First-principles data

trigonal Al2VS4 (P-3m1) was studied in r²SCAN+rVV10, where its density ρ equals 2.77 g/cm³, its ΔE vs. competing phases equals 15 meV per atom and its energy of cohesion equals 4.80 eV/atom. Within r²SCAN+U+rVV10, orthorhombic DyCuO3 (Pnma) is found to have a density ρ of 8.57 g/cm³ and a ΔE vs. competing phases of 47 meV per atom. hexagonal Zr7Ti2O9 (P-62m) was studied in r²SCAN+U, where its density ρ equals 6.56 g/cm³ and its DOS at the Fermi level equals 0.04 per eV per atom. hexagonal Mn3Sb (P6_3/mmc) was studied in r²SCAN, where its density ρ equals 7.20 g/cm³, its ΔE vs. competing phases equals 101 meV per atom, its energy of cohesion equals 3.09 eV/atom and its DOS at the Fermi level equals 0.69 per eV per atom. LaYSnTe7 (Amm2) was studied in optB86b-vdW, where its density ρ equals 6.51 g/cm³, its ΔE vs. competing phases equals 40 meV per atom and its DOS at the Fermi level equals 0.34 per eV per atom. Within r²SCAN, monoclinic AgCuIn2S4 (P2_1) is found to have a density ρ of 4.82 g/cm³, a ΔE vs. competing phases of 9 meV per atom and an energy of cohesion of 3.52 eV/atom. Within r²SCAN, triclinic Na4PoO5 (P-1) is found to have a density ρ of 4.93 g/cm³, a ΔE vs. competing phases of -66 meV per atom and an energy of cohesion of 3.57 eV/atom. trigonal Zr5NbN5H2 (P3m1) was studied in r²SCAN, where its density ρ equals 7.08 g/cm³, its energy of cohesion equals 6.35 eV/atom and its DOS at the Fermi level equals 0.275 per eV per atom.